Simulation summary

r2SCAN gives a Zn atom (bonded to 4 O; 3.58 Å from the defect) at an O vacancy (charge +2; the missing O was bonded to 1 In, 1 Ga and 2 Zn; nearest metals Ga at 2.0 Å, Zn at 2.1 Å, Zn at 2.2 Å, In at 2.4 Å and Ga at 3.5 Å) in InGaZnO4 in the amorphous phase (remark: such values missed their lab check; a learned potential made the glass) a ⁶⁷Zn quadrupolar coupling constant C_Q of 33.5 MHz and an asymmetry parameter η of the electric field gradient tensor of 0.50.